Simulation summary

We ran r²SCAN+rVV10 on the band of the O-H stretch of weakly hydrogen-bonded OH bonded to Si (the higher in wavenumber of 2 such; 4 modes per cell) at the reacting site after the step O-H* + MoOCl4 → O-MoOCl3* + HCl on hydroxylated (101) face of α-cristobalite SiO2 with 4.9 OH nm⁻² present as single silanols (1.6 nm² cell) (remark: not checked against measurements; the product may have lower forms) and found that its per-cell infrared absorption intensity for light polarized normal to the surface is 130 km/mol.
We ran rev-vdW-DF2 on the band of the antisymmetric deformation of SiH3 bonded to Si (4 modes per cell) at the reacting site after the step Si2H6(g) → SiH3* + SiH3* (at the two atoms of one dimer (bare Si and bare Si)) on otherwise H-covered Si0.5Ge0.5(001)-2×1 (2.5 nm² cell) (remark: not checked against measurements; the product may have lower forms) and found that its per-cell infrared absorption intensity for light polarized normal to the surface is 5.4 km/mol.
We ran rev-vdW-DF2 on the band of the rock of CH3 bonded to Si (mixed with the antisymmetric Si-C stretch of CH3 bonded to Si; the 2nd highest in wavenumber of 3 such; 2 modes per cell) at the reacting site after the step SiMe3(NMe2) → SiMe3* + NMe2* on bare buckled-dimer Si(100)-p(2×2) surface (1.2 nm² cell) (remark: not checked against measurements; the product may have lower forms) and found that its per-cell infrared absorption intensity for light polarized normal to the surface is 1.4 km/mol.
When the band of the S-H stretch of SH bonded to Ge (one mode per cell) at the reacting site after the step H2S(g) → SH* + H* (at two bonded surface atoms (bare Ge and bare Ge)) on (110)-oriented germanium with hydrogen surface termination outside the reaction site (1.4 nm² cell) is calculated with DFT-PBEsol (remark: not checked against measurements; the product may have lower forms), the per-cell infrared absorption intensity for light polarized normal to the surface is 1.2 km/mol.
When the band of the skeletal bend at C bonded to three C and Hf (mixed with the skeletal bend at CH bonded to two C and Hf; the lower in wavenumber of 2 such; 4 modes per cell) at the reacting site after the step N-H* + Hf(MeCp)2Me(OMe) → N-Hf(MeCp)2(OMe)* + CH4 on (0001) surface of β-Si3N4 bearing 6.0 NH2 and 6.0 NH per square nanometer (1.5 nm² cell) is calculated with DFT-PBEsol (remark: not checked against measurements; the product may have lower forms; less sure, as it couples to atoms that were held; rough, from few k-points), the total in-plane IR intensity per cell (both components added) is 22 km/mol.
When the band of the bend of OH bonded to two Al (the highest in wavenumber of 3 such; one mode per cell) at the reacting site before the step O-H* + SiCl4 → O-SiCl3* + HCl on hydroxylated α-Al2O3(0001), with 15.3 bridging OH per nm² (1.4 nm² cell) is calculated with r²SCAN+rVV10 (remark: not checked against measurements), the per-cell infrared absorption intensity for light polarized normal to the surface is 2.7 km/mol.
When the band of the in-plane vibration of H bonded to three Mo (mixed with the up-and-down vibration of H bonded to three Mo; 4 modes per cell) at the reacting site after the step H2 → H* + H* (H2 dissociates at a bond to H) on bare Mo(110) surface (1.1 nm² cell) is calculated with r²SCAN+rVV10 (remark: not checked against measurements; the product may have lower forms), the per-cell infrared absorption intensity for light polarized normal to the surface is 0.7 km/mol.
When the band of the bend of SiH bonded to three C (8 modes per cell) at the reacting site before the step Si-H* + SiMe3(NMe2) → Si-SiMe3* + HNMe2 on 4H-SiC(0001), with one H on each top Si atom (1.0 nm² cell) is calculated with r²SCAN+rVV10 (remark: not checked against measurements), the per-cell infrared absorption intensity for light polarized normal to the surface is 0.0 km/mol.
When the band of the antisymmetric C-H stretch of CH3 bonded to C (2 modes per cell) at the reacting site after the step EtSH → SEt* + H* (EtSH dissociates at a bond to H) on bare Co(0001) (0.8 nm² cell) is calculated with rev-vdW-DF2 (remark: not checked against measurements; the product may have lower forms), the per-cell infrared absorption intensity for light polarized normal to the surface is 7.8 km/mol.
When the band of the bend of OH bonded to Hf (3 modes per cell) on hydroxylated monoclinic HfO2(-111), with 2.3 terminal OH and 2.3 bridging OH per nm² (1.3 nm² cell) is calculated with DFT-PBEsol (remark: not checked against measurements; rough, from few k-points), the total in-plane IR intensity per cell (both components added) is 260 km/mol.
We ran r²SCAN+rVV10 on the band of the symmetric C-H stretch of CH3 bonded to C (one mode per cell) at the reacting site after the step EtSH → SEt* + H* (EtSH dissociates at a bond to H) on bare Cu(111) surface (0.9 nm² cell) (remark: not checked against measurements; the product may have lower forms) and found that its per-cell infrared absorption intensity for light polarized normal to the surface is 0.2 km/mol.
We ran DFT-PBEsol on the band of the skeletal bend at NH bonded to three Ti (mixed with the antisymmetric Ti-N stretch of NH bonded to three Ti; Ti-N stretch of NH bonded to three Ti; 21 modes per cell) on TiN(111), with a full layer of NH in the places of the next N (0.9 nm² cell) (remark: not checked against measurements; an idealized termination; less sure, as it couples to atoms that were held) and found that its per-cell infrared absorption intensity for light polarized normal to the surface is 0.0 km/mol.
We ran r²SCAN+rVV10 on the band of the scissor of NH2 bonded to Ga (6 modes per cell) on GaN(10-10), with one NH2 on each top Ga and one H on each top N (1.0 nm² cell) (remark: not checked against measurements) and found that its per-cell infrared absorption intensity for light polarized normal to the surface is 62 km/mol.